First-principles data

rev-vdW-DF2 predicts that Ta3W5 in Im-3m has a density of states within about 0.4 eV of the Fermi energy of 0.557 states/eV per atom.
HSEsol gives a (001)-oriented Ba3CaMg surface in Cmcm (d_slab = 6.2 Å) a computed E_gap of 0.00 eV.
r2SCAN+rVV10 gives a neutral O interstitial in SnS in P21/m (32-atom cell, Sn-rich) an E_f of -0.71 eV.
hybrid DFT (HSE06) gives BaAg2Sn2 in I4/mmm a computed E_gap of 0.00 eV.